Relaxed structures from a DFT study of As on Si's site next to S on C's site in SiC (P63mc)

They can include metastable forms and reference structures, such as a clean host or a free molecule. Learned potentials proposed many of the starting structures, and made any amorphous part.

A periodic cell (AsC199SSi199, charge +3), relaxed in HSE06:
400
Lattice="15.3638 0 0 -7.6819 13.3055 0 0 0 20.1123" pbc="T T T"
C 3.074 -0.001 1.883
C 6.146 0 1.884
C 9.217 0 1.884
C -1.537 2.661 1.902
C 1.548 2.664 1.872
C 4.612 2.662 1.883
C 7.68 2.662 1.883
C 10.744 2.665 1.872
C 0.008 5.331 1.872
C 3.076 5.324 1.882
C 6.146 5.323 1.884
C 9.216 5.324 1.882
C 12.282 5.331 1.871
C -4.611 7.985 1.883
C -1.537 7.986 1.883
C 1.539 7.986 1.883
C 4.61 7.983 1.884
C 7.681 7.983 1.884
C -6.146 10.642 1.883
C -3.073 10.645 1.884
C 0 10.645 1.884
C 3.073 10.643 1.883
C 6.145 10.642 1.882
C 4.606 13.295 1.872
C 7.684 13.294 1.871
Si 0.031 1.754 2.452
Si 3.084 1.77 2.497
Si 6.147 1.772 2.506
Si 9.209 1.772 2.503
Si 12.258 1.755 2.457
Si 1.544 4.44 2.488
Si 4.613 4.436 2.505
Si 7.68 4.436 2.507
Si 10.747 4.439 2.496
Si -1.539 4.472 2.452
Si -3.076 7.106 2.502
Si 0.002 7.109 2.497
Si 3.075 7.099 2.505
Si 6.146 7.097 2.509
Si 9.216 7.098 2.507
Si -4.608 9.758 2.506
Si -1.537 9.761 2.508
Si 1.535 9.76 2.506
Si 4.608 9.756 2.507
Si 7.682 9.755 2.507
Si -6.139 12.411 2.502
Si -3.07 12.417 2.508
Si -0.002 12.418 2.508
Si 3.066 12.412 2.503
Si 6.145 12.411 2.496
C 0.027 1.757 4.367
C 3.079 1.771 4.401
C 6.146 1.772 4.401
C 9.216 1.774 4.403
C 12.262 1.758 4.37
C 1.54 4.438 4.397
C 4.61 4.435 4.404
C 7.681 4.435 4.404
C 10.752 4.437 4.399
C -1.538 4.468 4.367
C -3.074 7.1 4.403
C 0 7.104 4.401
C 3.073 7.098 4.404
C 6.145 7.097 4.405
C 9.218 7.098 4.404
C -4.607 9.759 4.402
C -1.536 9.758 4.404
C 1.535 9.76 4.401
C 4.608 9.757 4.404
C 7.682 9.757 4.404
C -6.144 12.417 4.403
C -3.072 12.419 4.404
C 0 12.419 4.405
C 3.071 12.417 4.403
C 6.145 12.415 4.399
Si -1.537 2.661 4.621
Si 6.146 -0.001 5.023
Si 1.558 2.666 4.971
Si 4.62 2.662 5.016
Si 7.676 2.662 5.019
Si 10.733 2.671 5.006
Si 0.015 5.339 4.971
Si 3.085 5.33 5.017
Si 6.147 5.325 5.023
Si 9.208 5.328 5.02
Si 12.27 5.336 5.005
Si -1.54 7.991 5.02
Si 1.543 7.992 5.016
Si 4.612 7.984 5.023
Si 7.68 7.983 5.023
Si 10.749 7.99 5.019
Si -3.072 10.645 5.022
Si -0.001 10.646 5.023
Si 3.07 10.639 5.019
Si 6.145 10.633 5.02
Si 9.221 10.637 5.019
Si -4.605 13.299 5.02
Si 1.533 13.304 5.023
Si 4.607 13.282 5.006
Si 7.683 13.281 5.005
S 13.777 2.632 6.844
C 3.076 -0.001 6.911
C 9.218 0 6.913
C 1.599 2.638 6.891
C 4.623 2.654 6.907
C 7.669 2.656 6.908
C 10.719 2.658 6.909
C 3.076 5.324 6.913
C 6.145 5.321 6.912
C 9.214 5.324 6.913
C -3.088 5.354 6.909
C 0.011 5.388 6.891
C -4.612 7.997 6.908
C -1.536 7.988 6.911
C 1.537 7.999 6.907
C 4.608 7.984 6.912
C 7.682 7.984 6.912
C -6.135 10.636 6.909
C -3.07 10.646 6.911
C -0.002 10.646 6.911
C 3.062 10.637 6.908
C 6.145 10.64 6.913
C -7.663 13.277 6.909
C -1.536 13.303 6.911
C 4.588 13.277 6.909
Si 4.619 0.881 7.547
Si 7.677 0.883 7.546
Si 6.15 3.551 7.545
Si 9.168 3.553 7.547
Si 4.622 6.217 7.546
Si 7.675 6.214 7.545
Si 10.721 6.25 7.548
Si -3.076 8.881 7.546
Si -0.001 8.882 7.547
Si 3.077 8.873 7.545
Si 6.146 8.862 7.545
Si 9.215 8.869 7.545
Si -4.602 11.524 7.546
Si -1.536 11.532 7.545
Si 1.53 11.529 7.546
Si 4.588 11.486 7.547
Si 7.7 11.483 7.548
Si 13.825 0.589 7.645
Si 1.556 0.846 7.568
Si 10.736 0.877 7.562
Si 3.146 3.563 7.554
As 0.212 3.671 7.626
Si 12.031 3.696 7.645
Si -1.562 6.247 7.568
Si 1.586 6.266 7.554
C 1.535 0.886 9.445
C 4.61 0.887 9.436
C 7.681 0.887 9.435
C 10.754 0.887 9.445
C 3.078 3.549 9.436
C 6.145 3.549 9.434
C 9.213 3.549 9.435
C -1.538 6.21 9.445
C 1.539 6.214 9.436
C 4.609 6.21 9.434
C 7.68 6.21 9.434
C 10.751 6.213 9.436
C -3.074 8.871 9.435
C 0 8.871 9.436
C 3.073 8.87 9.434
C 6.145 8.869 9.434
C 9.217 8.87 9.434
C -4.609 11.531 9.435
C -1.537 11.532 9.434
C 1.536 11.531 9.435
C 4.607 11.527 9.435
C 7.684 11.527 9.436
C 13.828 0.865 9.461
C 0.018 3.559 9.499
C 12.272 3.56 9.461
Si 1.585 2.638 10.103
Si 13.8 2.646 10.076
Si 4.622 2.656 10.068
Si 7.675 2.658 10.066
Si 10.723 2.65 10.089
Si 3.083 5.328 10.07
Si 6.147 5.323 10.063
Si 9.21 5.326 10.066
Si -3.083 5.35 10.092
Si 0.004 5.377 10.103
Si -4.612 7.992 10.066
Si -1.538 8.001 10.069
Si 1.538 7.998 10.068
Si 4.61 7.984 10.063
Si 7.681 7.983 10.063
Si -6.14 10.638 10.066
Si -3.07 10.646 10.063
Si -0.002 10.648 10.063
Si 3.066 10.641 10.066
Si 6.145 10.636 10.066
Si -7.663 13.283 10.092
Si -4.595 13.296 10.069
Si -1.535 13.302 10.063
Si 1.526 13.3 10.067
Si 4.584 13.284 10.089
C 3.073 -0.001 11.946
C 6.145 0 11.944
C 9.217 0 11.946
C -1.536 2.662 11.937
C 4.609 2.661 11.945
C 7.681 2.661 11.945
C 3.073 5.323 11.945
C 6.145 5.323 11.943
C 9.217 5.323 11.944
C -4.61 7.984 11.945
C -1.537 7.985 11.946
C 1.536 7.984 11.945
C 4.609 7.983 11.943
C 7.681 7.983 11.943
C -6.145 10.644 11.945
C -3.073 10.645 11.944
C 0 10.645 11.944
C 3.072 10.644 11.945
C 6.145 10.644 11.944
C 1.539 2.661 11.958
C 10.751 2.661 11.954
C -3.075 5.326 11.956
C 0.001 5.325 11.958
C -7.68 13.302 11.956
C 4.607 13.303 11.954
Si 0.002 1.769 12.585
Si 3.083 1.769 12.587
Si 6.147 1.772 12.579
Si 9.21 1.771 12.584
Si 12.284 1.77 12.584
Si -1.54 4.44 12.585
Si 1.544 4.44 12.587
Si 4.613 4.436 12.579
Si 7.68 4.436 12.578
Si 10.747 4.438 12.585
Si -3.075 7.105 12.585
Si 0 7.108 12.587
Si 3.075 7.1 12.579
Si 6.146 7.097 12.576
Si 9.216 7.098 12.577
Si -4.608 9.758 12.578
Si -1.537 9.762 12.579
Si 1.535 9.76 12.579
Si 4.608 9.756 12.578
Si 7.682 9.755 12.577
Si -6.139 12.413 12.585
Si -3.07 12.417 12.579
Si -0.002 12.417 12.578
Si 3.066 12.414 12.584
Si 6.144 12.411 12.585
C -0.001 1.775 14.465
C 3.073 1.773 14.468
C 6.145 1.774 14.465
C 9.217 1.774 14.467
C 12.292 1.775 14.465
C -1.537 4.434 14.465
C 1.537 4.436 14.467
C 4.609 4.435 14.464
C 7.681 4.435 14.464
C 10.753 4.436 14.467
C -3.073 7.098 14.468
C -0.001 7.098 14.468
C 3.072 7.097 14.464
C 6.145 7.096 14.463
C 9.218 7.097 14.464
C -4.609 9.758 14.464
C -1.537 9.758 14.465
C 1.536 9.758 14.465
C 4.609 9.757 14.464
C 7.682 9.757 14.464
C -6.145 12.418 14.468
C -3.073 12.418 14.465
C -0.001 12.418 14.465
C 3.071 12.418 14.467
C 6.145 12.418 14.467
Si 6.145 0 15.088
Si 9.216 -0.001 15.089
Si -1.537 2.661 15.09
Si 1.538 2.661 15.089
Si 4.611 2.662 15.088
Si 7.68 2.662 15.088
Si 10.752 2.662 15.088
Si -3.075 5.324 15.089
Si 0.001 5.324 15.089
Si 3.076 5.324 15.088
Si 6.146 5.323 15.087
Si 9.215 5.324 15.087
Si -4.611 7.985 15.088
Si -1.537 7.987 15.09
Si 1.538 7.985 15.088
Si 4.61 7.984 15.087
Si 7.681 7.983 15.086
Si -6.145 10.642 15.088
Si -3.073 10.645 15.088
Si -0.001 10.645 15.088
Si 3.072 10.643 15.088
Si 6.145 10.641 15.087
Si -7.682 13.303 15.089
Si -4.607 13.304 15.09
Si 4.608 13.303 15.088
C 0 0 16.971
C 3.074 0 16.972
C 6.145 0 16.971
C 9.217 0 16.971
C 12.291 0 16.971
C -1.537 2.661 16.971
C 1.536 2.661 16.971
C 4.61 2.661 16.971
C 7.681 2.661 16.97
C 10.754 2.661 16.971
C -3.073 5.323 16.971
C 0 5.323 16.971
C 3.074 5.323 16.97
C 6.145 5.323 16.97
C 9.217 5.323 16.969
C -4.61 7.984 16.97
C -1.537 7.985 16.972
C 1.536 7.985 16.971
C 4.609 7.984 16.97
C 7.682 7.983 16.97
C -6.145 10.644 16.971
C -3.073 10.645 16.971
C 0 10.645 16.971
C 3.072 10.644 16.971
C 6.145 10.643 16.969
Si 1.538 0.886 17.595
Si 4.61 0.887 17.598
Si 7.681 0.887 17.598
Si 10.752 0.886 17.595
Si 13.827 0.886 17.595
Si 0 3.549 17.595
Si 3.075 3.55 17.594
Si 6.146 3.549 17.597
Si 9.215 3.55 17.594
Si 12.29 3.549 17.595
Si -1.537 6.212 17.595
Si 1.539 6.211 17.594
Si 4.61 6.21 17.597
Si 7.681 6.21 17.597
Si 10.752 6.211 17.594
Si -3.074 8.872 17.598
Si 0 8.872 17.598
Si 3.074 8.871 17.597
Si 6.145 8.869 17.597
Si 9.217 8.87 17.597
Si -4.609 11.53 17.598
Si -1.537 11.532 17.598
Si 1.536 11.531 17.598
Si 4.609 11.529 17.594
Si 7.682 11.528 17.594
C 1.537 0.886 19.487
C 4.61 0.887 19.49
C 7.681 0.888 19.49
C 10.753 0.887 19.487
C 13.827 0.887 19.491
C 0 3.549 19.491
C 6.146 3.549 19.49
C 12.29 3.549 19.491
C 3.076 3.55 19.486
C 9.215 3.55 19.486
C -1.537 6.211 19.487
C 1.54 6.211 19.486
C 4.61 6.21 19.489
C 7.681 6.21 19.489
C 10.751 6.211 19.486
C -3.074 8.871 19.49
C 0 8.871 19.49
C 3.074 8.87 19.49
C 6.145 8.869 19.489
C 9.217 8.87 19.49
C -4.609 11.531 19.49
C -1.537 11.532 19.49
C 1.536 11.531 19.49
C 4.609 11.528 19.486
C 7.682 11.528 19.486
Si 6.146 -0.001 20.107
Si 9.216 -0.001 20.105
Si -1.537 2.661 20.096
Si 1.544 2.662 20.091
Si 4.612 2.661 20.104
Si 7.68 2.661 20.105
Si 10.747 2.662 20.093
Si 0.004 5.329 20.091
Si 3.076 5.325 20.102
Si 6.146 5.323 20.106
Si 9.215 5.324 20.103
Si 12.286 5.328 20.093
Si -4.611 7.985 20.105
Si -1.537 7.987 20.104
Si 1.538 7.986 20.104
Si 4.61 7.984 20.106
Si 7.681 7.983 20.107
Si -6.145 10.643 20.105
Si -3.072 10.645 20.107
Si -0.001 10.645 20.107
Si 3.072 10.643 20.105
Si 6.145 10.641 20.103
Si -4.607 13.304 20.104
Si 4.606 13.299 20.093
Si 7.684 13.298 20.093

A periodic cell (AsC199SSi199, charge +2, net moment 1 μB), relaxed in HSE06:
400
Lattice="15.3638 0 0 -7.6819 13.3055 0 0 0 20.1123" pbc="T T T"
Si 7.682 7.984 -0.002
C 6.146 0 1.884
C 9.218 0 1.884
C 1.539 2.66 1.88
C 4.614 2.663 1.878
C 7.682 2.662 1.884
C 10.75 2.663 1.878
C 13.824 2.66 1.88
C 0 5.326 1.88
C 3.077 5.325 1.877
C 6.146 5.323 1.885
C 9.217 5.323 1.885
C 12.286 5.325 1.877
C -4.61 7.984 1.885
C -1.54 7.987 1.878
C 1.54 7.987 1.878
C 4.61 7.984 1.885
C 7.682 7.984 1.885
C -6.146 10.644 1.885
C -3.074 10.644 1.884
C 0 10.645 1.884
C 3.073 10.644 1.884
C 6.146 10.644 1.885
C -4.608 13.301 1.878
C 4.608 13.301 1.878
C 7.682 13.301 1.877
Si 0 1.766 2.489
Si 3.084 1.768 2.489
Si 6.148 1.774 2.507
Si 9.216 1.774 2.507
Si 12.279 1.768 2.49
Si -1.544 4.44 2.489
Si 1.543 4.44 2.489
Si 4.612 4.436 2.506
Si 7.682 4.436 2.51
Si 10.752 4.436 2.506
Si -3.075 7.099 2.506
Si 0 7.11 2.489
Si 3.074 7.099 2.506
Si 6.146 7.097 2.511
Si 9.217 7.097 2.511
Si -4.609 9.758 2.51
Si -1.537 9.76 2.507
Si 1.537 9.76 2.507
Si 4.609 9.758 2.51
Si 7.682 9.757 2.511
Si -6.145 12.416 2.506
Si -3.071 12.417 2.507
Si 0 12.419 2.51
Si 3.071 12.417 2.507
Si 6.145 12.416 2.506
C 0 1.761 4.386
C 3.095 1.762 4.377
C 6.149 1.773 4.402
C 9.215 1.773 4.402
C 12.269 1.762 4.377
C -1.548 4.442 4.386
C 1.548 4.442 4.386
C 4.611 4.435 4.404
C 7.682 4.435 4.405
C 10.753 4.435 4.404
C -3.073 7.098 4.404
C 0 7.122 4.377
C 3.073 7.098 4.404
C 6.146 7.097 4.405
C 9.218 7.097 4.405
C -4.609 9.758 4.405
C -1.537 9.761 4.402
C 1.537 9.761 4.402
C 4.609 9.758 4.405
C 7.682 9.758 4.406
C -6.144 12.418 4.404
C -3.07 12.416 4.402
C 0 12.419 4.404
C 3.07 12.416 4.402
C 6.144 12.418 4.404
Si 1.562 2.647 4.941
Si 13.802 2.647 4.941
Si 0 5.352 4.941
Si 6.147 -0.001 5.021
Si 9.217 -0.001 5.021
Si 4.618 2.66 5.013
Si 7.682 2.661 5.02
Si 10.746 2.66 5.013
Si 3.08 5.327 5.014
Si 6.148 5.324 5.022
Si 9.216 5.324 5.022
Si 12.284 5.327 5.014
Si -4.612 7.985 5.022
Si -1.539 7.992 5.013
Si 1.539 7.992 5.013
Si 4.612 7.985 5.022
Si 7.682 7.984 5.023
Si -6.145 10.642 5.022
Si -3.073 10.645 5.02
Si 0 10.647 5.021
Si 3.073 10.645 5.02
Si 6.145 10.642 5.022
Si -4.603 13.299 5.013
Si 4.603 13.299 5.013
Si 7.682 13.298 5.014
C 0 0.003 6.918
C 6.147 -0.001 6.911
C 9.216 -0.001 6.911
C 1.63 2.607 6.859
C 13.734 2.608 6.859
C 4.619 2.657 6.908
C 7.682 2.659 6.91
C 10.745 2.657 6.908
C -3.071 5.321 6.918
C 3.071 5.321 6.918
C 6.146 5.322 6.913
C 9.218 5.322 6.913
C 0 5.431 6.858
C -4.609 7.984 6.913
C -1.537 7.994 6.908
C 1.537 7.994 6.908
C 4.609 7.984 6.913
C 7.682 7.984 6.912
C -6.145 10.645 6.913
C -3.071 10.646 6.91
C 0 10.647 6.911
C 3.071 10.646 6.91
C 6.145 10.645 6.913
C -4.6 13.3 6.908
C 4.6 13.3 6.908
As 0 3.549 6.952
Si 1.552 0.849 7.54
Si 13.812 0.849 7.54
Si 4.617 0.883 7.539
Si 7.682 0.886 7.539
Si 10.746 0.883 7.539
Si 6.155 3.549 7.537
Si 9.209 3.549 7.537
Si 3.113 3.554 7.54
Si 12.25 3.554 7.54
Si -1.562 6.242 7.54
Si 1.562 6.242 7.54
Si 4.618 6.215 7.542
Si 7.682 6.212 7.54
Si 10.746 6.215 7.542
Si -3.078 8.879 7.537
Si 0 8.88 7.539
Si 3.078 8.879 7.537
Si 6.147 8.87 7.54
Si 9.216 8.87 7.541
Si -4.605 11.523 7.537
Si -1.535 11.532 7.539
Si 1.535 11.532 7.539
Si 4.605 11.523 7.537
Si 7.682 11.522 7.542
C 1.552 0.858 9.439
C 4.614 0.885 9.435
C 7.682 0.887 9.433
C 10.75 0.885 9.435
C 13.812 0.858 9.439
S 0 3.548 9.435
C 12.258 3.55 9.439
C 3.106 3.55 9.439
C 6.156 3.551 9.431
C 9.207 3.551 9.431
C -1.554 6.237 9.439
C 1.554 6.238 9.439
C 4.611 6.211 9.435
C 7.682 6.211 9.433
C 10.753 6.21 9.435
C -3.081 8.879 9.431
C 0 8.876 9.435
C 3.081 8.879 9.431
C 6.147 8.87 9.433
C 9.217 8.87 9.433
C -4.606 11.521 9.431
C -1.537 11.532 9.433
C 1.536 11.532 9.433
C 4.606 11.521 9.431
C 7.682 11.53 9.435
Si 4.653 2.654 10.065
Si 7.682 2.659 10.059
Si 10.711 2.653 10.065
Si 3.09 5.332 10.074
Si 6.151 5.325 10.059
Si 9.213 5.325 10.059
Si 12.274 5.332 10.075
Si -1.551 8.026 10.065
Si 1.551 8.026 10.065
Si 4.614 7.988 10.059
Si 7.682 7.984 10.058
Si 10.75 7.987 10.059
Si -3.07 10.646 10.059
Si 3.07 10.646 10.059
Si 6.145 10.639 10.059
Si 9.219 10.639 10.059
Si 0 10.653 10.059
Si -4.58 13.272 10.065
Si -1.529 13.302 10.059
Si 1.529 13.302 10.059
Si 4.58 13.272 10.065
Si 7.682 13.286 10.075
Si 1.759 2.533 10.161
Si 13.605 2.533 10.161
Si 0 5.579 10.161
C 6.147 0 11.944
C 9.217 0 11.944
C 4.615 2.659 11.948
C 7.682 2.661 11.943
C 10.749 2.659 11.948
C 3.076 5.324 11.948
C 6.146 5.323 11.942
C 9.217 5.323 11.942
C 12.288 5.324 11.948
C -4.61 7.984 11.942
C -1.538 7.99 11.948
C 1.537 7.99 11.948
C 4.61 7.984 11.942
C 7.682 7.984 11.941
C -6.145 10.644 11.942
C -3.073 10.645 11.943
C 0 10.646 11.944
C 3.073 10.645 11.943
C 6.145 10.644 11.942
C -4.604 13.302 11.948
C 4.604 13.302 11.948
C 7.682 13.302 11.948
C 1.556 2.65 11.982
C 13.808 2.65 11.982
C 0 5.345 11.982
Si 0 1.756 12.592
Si 3.103 1.757 12.612
Si 6.153 1.771 12.58
Si 9.21 1.771 12.58
Si 12.261 1.757 12.612
Si -1.552 4.445 12.592
Si 1.552 4.445 12.592
Si 4.618 4.436 12.581
Si 7.682 4.435 12.576
Si 10.746 4.436 12.581
Si -3.077 7.104 12.581
Si 0 7.132 12.612
Si 3.077 7.104 12.581
Si 6.147 7.098 12.575
Si 9.217 7.098 12.575
Si -4.609 9.758 12.576
Si -1.537 9.766 12.58
Si 1.537 9.766 12.58
Si 4.609 9.758 12.576
Si 7.682 9.756 12.575
Si -6.141 12.411 12.581
Si -3.066 12.414 12.58
Si 0 12.419 12.577
Si 3.066 12.414 12.58
Si 6.141 12.411 12.581
C 0 1.774 14.469
C 3.079 1.771 14.482
C 6.147 1.774 14.467
C 9.217 1.774 14.467
C 12.284 1.771 14.482
C -1.537 4.436 14.469
C 1.537 4.436 14.469
C 4.61 4.435 14.466
C 7.682 4.435 14.463
C 10.754 4.435 14.466
C -3.072 7.098 14.466
C 0 7.104 14.482
C 3.072 7.098 14.466
C 6.145 7.097 14.463
C 9.218 7.097 14.463
C -4.609 9.758 14.463
C -1.537 9.76 14.467
C 1.536 9.76 14.467
C 4.609 9.758 14.463
C 7.682 9.758 14.463
C -6.145 12.419 14.466
C -3.071 12.418 14.467
C 0 12.419 14.465
C 3.071 12.418 14.467
C 6.144 12.419 14.466
Si 6.147 -0.001 15.09
Si 9.217 -0.001 15.091
Si 1.539 2.66 15.095
Si 4.616 2.662 15.096
Si 7.682 2.662 15.09
Si 10.747 2.662 15.096
Si 13.825 2.66 15.095
Si 0 5.325 15.095
Si 3.077 5.325 15.092
Si 6.148 5.324 15.088
Si 9.216 5.324 15.088
Si 12.287 5.325 15.092
Si -1.541 7.99 15.096
Si 1.541 7.99 15.096
Si 4.611 7.985 15.088
Si 7.682 7.984 15.087
Si 10.752 7.985 15.088
Si -3.074 10.644 15.09
Si 0 10.647 15.09
Si 3.073 10.644 15.09
Si 6.146 10.642 15.088
Si 9.218 10.642 15.088
Si -4.606 13.299 15.096
Si 4.606 13.299 15.097
Si 7.682 13.301 15.092
C 0 0 16.971
C 6.146 0 16.972
C 9.218 0 16.972
C -1.537 2.661 16.973
C 1.537 2.661 16.973
C 4.611 2.662 16.975
C 7.682 2.662 16.971
C 10.752 2.662 16.975
C -3.074 5.323 16.971
C 0 5.323 16.973
C 3.073 5.323 16.971
C 6.146 5.323 16.97
C 9.217 5.323 16.97
C -4.61 7.984 16.97
C -1.538 7.985 16.975
C 1.538 7.985 16.975
C 4.61 7.984 16.97
C 7.682 7.984 16.97
C -6.146 10.644 16.97
C -3.073 10.645 16.971
C 0 10.645 16.972
C 3.073 10.645 16.971
C 6.146 10.644 16.97
C -4.609 13.304 16.975
C 4.608 13.304 16.975
Si 1.537 0.885 17.6
Si 4.611 0.886 17.601
Si 7.682 0.888 17.601
Si 10.753 0.887 17.601
Si 13.827 0.885 17.6
Si 0 3.549 17.601
Si 3.075 3.549 17.6
Si 12.289 3.549 17.6
Si 6.148 3.55 17.601
Si 9.216 3.55 17.601
Si -1.538 6.211 17.6
Si 1.538 6.211 17.6
Si 4.611 6.211 17.599
Si 7.682 6.211 17.6
Si 10.752 6.211 17.599
Si -3.075 8.872 17.601
Si 0 8.873 17.601
Si 3.075 8.872 17.601
Si 6.146 8.87 17.6
Si 9.217 8.87 17.6
Si -4.61 11.529 17.601
Si -1.537 11.532 17.601
Si 1.537 11.532 17.601
Si 4.609 11.529 17.601
Si 7.682 11.529 17.599
C 1.536 0.886 19.489
C 4.61 0.887 19.49
C 7.682 0.888 19.491
C 10.754 0.887 19.49
C 13.827 0.886 19.489
C 0 3.549 19.49
C 3.074 3.549 19.489
C 12.29 3.549 19.489
C 6.147 3.55 19.489
C 9.217 3.55 19.489
C -1.537 6.21 19.489
C 1.537 6.21 19.489
C 4.611 6.211 19.488
C 7.682 6.21 19.49
C 10.753 6.211 19.488
C -3.075 8.871 19.489
C 0 8.871 19.49
C 3.075 8.871 19.489
C 6.146 8.87 19.49
C 9.218 8.87 19.49
C -4.61 11.529 19.489
C -1.537 11.532 19.491
C 1.537 11.532 19.491
C 4.61 11.529 19.489
C 7.682 11.529 19.488
Si 6.146 0 20.11
Si 9.218 0 20.11
Si 1.538 2.661 20.104
Si 4.612 2.662 20.105
Si 7.682 2.662 20.11
Si 10.751 2.662 20.105
Si 13.826 2.661 20.104
Si 0 5.324 20.104
Si 3.076 5.324 20.104
Si 6.147 5.324 20.11
Si 9.217 5.324 20.11
Si 12.288 5.324 20.104
Si -4.611 7.984 20.11
Si -1.539 7.986 20.105
Si 1.539 7.986 20.105
Si 4.611 7.984 20.11
Si -6.146 10.643 20.11
Si -3.073 10.644 20.11
Si 0 10.645 20.11
Si 3.073 10.644 20.11
Si 6.146 10.643 20.11
Si -4.608 13.303 20.105
Si 4.608 13.303 20.105
Si 7.682 13.302 20.104
